Within r2SCAN+SOC, Ti substituting for Si in TaSi2 in P3112 (1 in 18) is found to have a substitution energy of 0.80 eV.
Within DFT-PBEsol, the (101) surface of Ta4FeZn in P4/mcc (7.8 Å film) is found to have an E_surf of 2.78 J/m2.
The (001) surface of Sr2SiO4 in Fddd (6.4 Å film) was studied in r2SCAN+D4, where its calculated electronic band gap equals 3.96 eV.
Pb substituting for Sn (site 3 of 3) in PdSn4 in C2/m (1 in 24) was studied in DFT (LDA), where its DOS near E_F (about ±0.4 eV) equals 0.458 states/eV per atom.
A nickel-on-silicon substitution (Ni_Si) (site 2 of 3) in Mg9Si5 in P63/m (sublattice concentration 1/10) was studied in DFT-r2SCAN, where its DOS near E_F (about ±0.4 eV) equals 0.220 states/eV per atom.
Within DFT-PBEsol, a niobium-on-lanthanum substitution (Nb_La) in t-lanthanum vanadate (sublattice concentration 1/6) is found to have a lattice parameter along the a axis of 7.329 Å, a length of lattice vector c of 6.382 Å, a ⟨d⟩ from the doped site to its 8 NNs of 2.230 Å and a change in cell volume per atom of -4.344 %.
Within DFT-r2SCAN, Ta substituting for Zn (site 3 of 3) in 6H-ZnS in P63mc (1 in 18) (remark: doubtful: the moment doesn't fit the electron count, so bands are partly filled on this k-mesh) is found to have a cell spin magnetic moment of 1.5 μ_B and a maximum local spin moment of 0.916 μ_B.
LaPdSiGe in Amm2 was studied in r2SCAN+SOC (remark: doubtful: it includes the strain energy of another functional's geometry), where its energy of mixing ΔE_mix (reference states: LaPdGe2 and LaPdSi2, both in space group Cmcm) equals 9.471 meV/atom.